compound & case & theory & remark & result \\
\hline
polar orthorhombic (Pca21) ZrO2 with Ce on 6.25% of the cation sites & (001) film at -2% biaxial strain, one quasi-random Zr30Ce2O64 cell & r²SCAN+rVV10 & - & mean Bader charge of Ce 2.41 e; mean Bader charge of Zr 2.69 e; mean Bader charge of O -1.33 e \\
P42/nmc tetragonal HfO$_2$ containing 6.25% cerium on the metal sites & +2% biaxial strain relative to the polar phase's (111) plane, lowest-energy orientation for this phase, one Hf$_{30}$Ce$_2$O$_{64}$ SQS cell & r²SCAN+rVV10 & the tetragonal cell is distorted, and is tetragonal only on average & mean Bader charge of Ce 2.42 e; mean Bader charge of Hf 2.73 e; mean Bader charge of O -1.36 e \\
non-polar orthorhombic (Pbcn) HfO2 with Ce on 12.5% of the cation sites, with the dopants filling adjacent cation planes in turn, normal to the polar phase's a axis & relaxed lattice, Hf$_{28}$Ce$_4$O$_{64}$ simulation cell & r²SCAN+rVV10 & - & mean Bader charge of Ce 2.42 e; mean Bader charge of Hf 2.74 e; mean Bader charge of O -1.35 e \\